First-principles data

Crystal & Space group & Method & Result \\
\hline
zirconium manganese arsenide (ZrMnAs) & Pnma, No. 62 & DFT-r2SCAN & 4p-projected electron count per As site in the occupied bands 3.8; centre of gravity of the occupied As 4p states with respect to the Fermi energy -4.68 eV \\
nickel rhodium selenide (NiRhSe$_{6}$) & P$\bar{1}$, No. 2 & DFT-r2SCAN & 3d-projected electron count per Ni site in the occupied bands 8.8; occupied Ni 3d band centre relative to the VBM -1.44 eV; 4d-projected electron count per Rh site in the occupied bands 8.0; occupied Rh 4d band centre relative to the VBM -2.88 eV; 4p-projected electron count per Se site in the occupied bands 4.2; occupied Se 4p band centre relative to the VBM -3.43 eV \\
FeNi$_{2}$SbO$_{6}$ & R3, No. 146 & r²SCAN+U & 5p-projected electron count per Sb site in the occupied bands 1.0; occupied Sb 5p band centre relative to the VBM -5.24 eV; 2p-projected electron count per O site in the occupied bands 5.1; occupied O 2p band centre relative to the VBM -3.10 eV \\
Ti-Rh-Pd compound Ti$_{3}$RhPd$_{2}$ & Pmmm, No. 47 & DFT-r2SCAN & 3d-projected electron count per Ti site in the occupied bands 2.8; centre of gravity of the occupied Ti 3d states with respect to the Fermi energy -1.94 eV; 4d-projected electron count per Rh site in the occupied bands 8.3; centre of gravity of the occupied Rh 4d states with respect to the Fermi energy -3.10 eV; 4d-projected electron count per Pd site in the occupied bands 9.2; centre of gravity of the occupied Pd 4d states with respect to the Fermi energy -3.93 eV \\
Cs2U2W2O13 & P-1 & DFT-r2SCAN & 5d-projected electron count per W site in the occupied bands 3.1; occupied W 5d band centre relative to the VBM -3.90 eV; 2p-projected electron count per O site in the occupied bands 4.7; occupied O 2p band centre relative to the VBM -2.17 eV \\
La-Cu-Au compound La$_{6}$CuAu & I4/mmm, No. 139 & DFT-r2SCAN & 5d-projected electron count per Au site in the occupied bands 9.5; centre of gravity of the occupied Au 5d states with respect to the Fermi energy -4.94 eV \\
Sr-Ag-Ga compound Sr$_{4}$AgGa$_{3}$ & Pmm2, No. 25 & DFT-r2SCAN & 4d-projected electron count per Ag site in the occupied bands 9.8; centre of gravity of the occupied Ag 4d states with respect to the Fermi energy -5.18 eV; 4s-projected electron count per Ga site in the occupied bands 1.5; centre of gravity of the occupied Ga 4s states with respect to the Fermi energy -5.92 eV; 4p-projected electron count per Ga site in the occupied bands 3.0; centre of gravity of the occupied Ga 4p states with respect to the Fermi energy -1.43 eV \\
Y-Rh-Ga compound YRhGa$_{4}$ & Pmma, No. 51 & DFT-r2SCAN & 4p-projected electron count per Ga site in the occupied bands 2.1; centre of gravity of the occupied Ga 4p states with respect to the Fermi energy -4.01 eV \\
MgCr2Ge4O12 & C2 & r²SCAN+U & 3d-projected electron count per Cr site in the occupied bands 4.0; occupied Cr 3d band centre relative to the VBM -2.23 eV; 4s-projected electron count per Ge site in the occupied bands 0.5; occupied Ge 4s band centre relative to the VBM -8.33 eV; 4p-projected electron count per Ge site in the occupied bands 1.0; occupied Ge 4p band centre relative to the VBM -5.19 eV \\
barium silver zinc phosphide (Ba$_{3}$Ag$_{2}$Zn$_{2}$P$_{4}$) & P$\bar{3}$m1, No. 164 & r²SCAN+rVV10 & 3p-projected electron count per P site in the occupied bands 4.7; centre of gravity of the occupied P 3p states with respect to the Fermi energy -2.81 eV \\
Sc-Sn compound Sc$_{3}$Sn$_{7}$ & Cmmm, No. 65 & DFT-r2SCAN & 3d-projected electron count per Sc site in the occupied bands 2.0; centre of gravity of the occupied Sc 3d states with respect to the Fermi energy -1.83 eV; 5s-projected electron count per Sn site in the occupied bands 1.5; centre of gravity of the occupied Sn 5s states with respect to the Fermi energy -7.32 eV; 5p-projected electron count per Sn site in the occupied bands 2.7; centre of gravity of the occupied Sn 5p states with respect to the Fermi energy -3.34 eV \\
Gd$_{10}$Si$_{8}$O$_{3}$ & P6/mmm, No. 191 & DFT-r2SCAN & 5d-projected electron count per Gd site in the occupied bands 2.0; centre of gravity of the occupied Gd 5d states with respect to the Fermi energy -2.86 eV; 4f-projected electron count per Gd site in the occupied bands 7.1; centre of gravity of the occupied Gd 4f states with respect to the Fermi energy -5.48 eV; 3p-projected electron count per Si site in the occupied bands 3.0; centre of gravity of the occupied Si 3p states with respect to the Fermi energy -2.85 eV \\